DFT results

compound	system	method	remark	Arrhenius activation energy of the reaction from the adsorbed state (250 °C) [eV]	log10 of the rate constant of the reaction from the adsorbed state in s⁻¹ (250 °C)	log10 of the reaction probability per collision (250 °C)
clean Ru(0001)	reaction Ru(EtCp)2 → C14H17Ru* + H* (by C-H scission; Ru(EtCp)2 = bis(ethylcyclopentadienyl)ruthenium) at a full inhibitor layer of butylsilane (bound by SiH3(nBu) → SiC4H10* + H2; 6.3 per nm²), supercell area 1.57 nm², p_gas = 10 Pa	transition-state theory on optB88-vdW//r2SCAN+rVV10	not checked against measurements; a surface atom is drawn up, over an unknown barrier; from a constrained structure, not a true saddle; the reference layer relaxed to a lower form; with estimated vibrations	6.57	-50.4	-61.0